With SCAN0, we obtain for Cs2BaCdHgS4 [Cm] a calculated band-gap energy of 3.2 eV.
Calculations on a zinc-for-copper substitution in CuCoTi₂ [Fm3̄m] (1 in 8) with PET-OMat-S (machine-learned potential) yield an energy of substitution of -0.1 eV.
Calculations on a germanium-for-vanadium substitution in B2 RuV (25% Ge) with DFT-r2SCAN (remark: doubtful: the cells may be in different spin or electronic states, so their differences needn't come from the stated change) yield a DOS near EF (about ±0.4 eV) of 0.871 states/eV per atom.
With DFT-HSE06, we obtain for Mg substituting for Ag (site 5 of 5) in Ag4Cu [P4/mmm] (12.5% Mg) (remark: doubtful: it relaxed to a cell whose proportions differ from the given one's by over 8%) a DOS near EF (about ±0.4 eV) of 0.249 states/eV per atom.
Calculations on Pd₂Sr₂Ba [Cmc2₁] with r2SCAN+D3(BJ)-ATM yield a cell volume per atom of 34 Å³/atom.
With DD-RSH-CAM, we obtain for a chlorine-for-bromine substitution in HgAg₂Br₄ [I4̄2m] (1 in 20) a calculated largest energy gap near the Fermi level of 3.890 eV and a calculated energy gap between occupied and unoccupied states of 3.890 eV.
Calculations on ZnNaSb [P4/nmm] (under -1.5% of biaxial strain in the (001) plane) with TPSS yield a DOS near EF (about ±0.4 eV) of 0.107 states/eV per atom.
With PET-OMAD-S (machine-learned potential), we obtain for a (0001)-oriented surface of Au₂PdMg₄ [R3̄m] (14.6 Å film) a surface energy σ of 0.8 J/m^2.